Computed values

- Ir2V (I4_1/amd), (101) facet, 7.4 Å slab: PBEsol mean distance to the nearest neighbour 2.498 Å, distance between the film's outermost nuclei 6.489 Å, shortest distance between two atoms 2.417 Å
- Cd5S2Se2Te (Cm), (010) surface, 4.3 Å film: HSE06 mean distance to the nearest neighbour 2.530 Å, distance between the film's outermost nuclei 3.487 Å, shortest distance between two atoms 2.458 Å
- GaO5SrTa (C2/c), (010) facet, 9.2 Å slab: HSE06 mean distance to the nearest neighbour 1.876 Å, distance between the film's outermost nuclei 8.340 Å, shortest distance between two atoms 1.671 Å
- ordered Cd0.8Hg0.2S0.6Te0.4 (Cm), (010) facet, 4.3 Å slab: HSE06 mean distance to the nearest neighbour 2.528 Å, distance between the film's outermost nuclei 3.236 Å, shortest distance between two atoms 2.459 Å
- PdAgZn2 (P4/mmm), (110) surface, 6.0 Å film: PBEsol mean distance to the nearest neighbour 2.618 Å, distance between the film's outermost nuclei 4.129 Å, shortest distance between two atoms 2.559 Å
- Ge2HfTa2 (P4/mbm), (100) facet, 13.9 Å slab: r²SCAN mean distance to the nearest neighbour 2.647 Å, distance between the film's outermost nuclei 12.48 Å, shortest distance between two atoms 2.577 Å
- MgPtRhSc (F-43m), (110) facet, 8.9 Å slab: r²SCAN mean distance to the nearest neighbour 2.681 Å, distance between the film's outermost nuclei 7.168 Å, shortest distance between two atoms 2.599 Å
- Mo11V (Immm), (001) facet, 13.2 Å slab: r²SCAN mean distance to the nearest neighbour 2.648 Å, distance between the film's outermost nuclei 10.92 Å, shortest distance between two atoms 2.608 Å
- O4Sr2Tc (I4/mmm), (001) facet, 6.4 Å slab: r²SCAN mean distance to the nearest neighbour 2.202 Å, distance between the film's outermost nuclei 4.200 Å, shortest distance between two atoms 1.925 Å
- CoHf5Ru4 (P4/mmm), (101) facet, 12.5 Å slab: r²SCAN mean distance to the nearest neighbour 2.640 Å, distance between the film's outermost nuclei 11.62 Å, shortest distance between two atoms 2.429 Å
- InTi3 (Fm-3m), (110) facet, 6.9 Å slab: PBEsol mean distance to the nearest neighbour 2.760 Å
- Ga3Al2As3Sb2 (Cm), (010) surface, 6.2 Å film: HSE06 mean distance to the nearest neighbour 2.489 Å, distance between the film's outermost nuclei 4.868 Å, shortest distance between two atoms 2.429 Å
- FeIr4Rh3 (C2/m), (010) facet, 6.7 Å slab: r²SCAN mean distance to the nearest neighbour 2.572 Å, distance between the film's outermost nuclei 5.192 Å, shortest distance between two atoms 2.543 Å
- IrV9 (C2/m), (100) facet, 12.0 Å slab: PBEsol mean distance to the nearest neighbour 2.452 Å, distance between the film's outermost nuclei 10.57 Å, shortest distance between two atoms 2.353 Å
- GeHfS (P4/nmm), (100) facet, 3.6 Å slab: PBEsol mean distance to the nearest neighbour 2.468 Å, distance between the film's outermost nuclei 3.030 Å, shortest distance between two atoms 2.457 Å
- FeCoSi (Pnma), (010) surface, 7.4 Å film: PBEsol mean distance to the nearest neighbour 2.314 Å, distance between the film's outermost nuclei 5.967 Å, shortest distance between two atoms 2.222 Å
- Pd6Pt2V (Fmmm), (100) facet, 3.8 Å slab: r²SCAN mean distance to the nearest neighbour 2.509 Å, distance between the film's outermost nuclei 2.270 Å, shortest distance between two atoms 2.386 Å
- ClKORb2 (Cmcm), (110) facet, 11.8 Å slab: HSE06 mean distance to the nearest neighbour 2.741 Å, distance between the film's outermost nuclei 10.28 Å, shortest distance between two atoms 2.525 Å
- Y3Cu2 (Cmmm), (110) surface, 8.5 Å film: r²SCAN mean distance to the nearest neighbour 2.678 Å, distance between the film's outermost nuclei 6.898 Å, shortest distance between two atoms 2.495 Å
- TaMn2B4 (Immm), (010) surface, 6.2 Å film: PBEsol mean distance to the nearest neighbour 1.943 Å, distance between the film's outermost nuclei 4.647 Å, shortest distance between two atoms 1.751 Å
- Hf3ZrSeTe7 (Cm), sheet, 2 layers: r2SCAN+D3(BJ) mean distance to the nearest neighbour 2.825 Å, height between the outermost atoms 10.33 Å, mean spacing of the layers 6.745 Å
- IrY8Zn2 (C2/m), (110) facet, 9.6 Å slab: r²SCAN mean distance to the nearest neighbour 2.836 Å, distance between the film's outermost nuclei 9.182 Å, shortest distance between two atoms 2.703 Å
- Ag2Pt (P-3m1), (10-11) facet, 4.6 Å slab: r²SCAN mean distance to the nearest neighbour 2.698 Å, distance between the film's outermost nuclei 3.597 Å, shortest distance between two atoms 2.626 Å
- C3Nb2Ti (C2/m), (010) facet, 4.7 Å slab: r²SCAN mean distance to the nearest neighbour 2.153 Å, distance between the film's outermost nuclei 3.149 Å, shortest distance between two atoms 2.072 Å
- CaI3Tl (P2_1/m), two-dimensional structure, 2-layer: r2SCAN+rVV10 mean distance to the nearest neighbour 3.162 Å, height between the outermost atoms 11.26 Å, mean spacing of the layers 7.054 Å
- CuMg2 (Fddd), (010) facet, 8.9 Å slab: r²SCAN mean distance to the nearest neighbour 2.592 Å, distance between the film's outermost nuclei 8.175 Å, shortest distance between two atoms 2.491 Å
- AsIrZr (Imm2), (100) facet, 6.2 Å slab: r²SCAN mean distance to the nearest neighbour 2.538 Å, distance between the film's outermost nuclei 4.627 Å, shortest distance between two atoms 2.360 Å
- Co3HfZr2 (P-3m1), (10-10) facet, 7.7 Å slab: PBEsol mean distance to the nearest neighbour 2.500 Å, distance between the film's outermost nuclei 6.248 Å, shortest distance between two atoms 2.427 Å
- Pb4CdSTe4 (R-3m), (11-20) surface, 8.8 Å film: HSE06 mean distance to the nearest neighbour 2.892 Å, distance between the film's outermost nuclei 7.659 Å, shortest distance between two atoms 2.712 Å
- InAlPSb (P3m1), (11-20) surface, 4.2 Å film: HSE06 mean distance to the nearest neighbour 2.473 Å, distance between the film's outermost nuclei 3.235 Å, shortest distance between two atoms 2.303 Å
- Al5MnPd4 (P4/mmm), (110) facet, 4.3 Å slab: r²SCAN mean distance to the nearest neighbour 2.585 Å, distance between the film's outermost nuclei 2.254 Å, shortest distance between two atoms 2.550 Å
- S4SbV (C2/m), two-dimensional structure, 2-layer: r2SCAN+D3(BJ) mean distance to the nearest neighbour 2.448 Å, height between the outermost atoms 8.671 Å, mean spacing of the layers 5.779 Å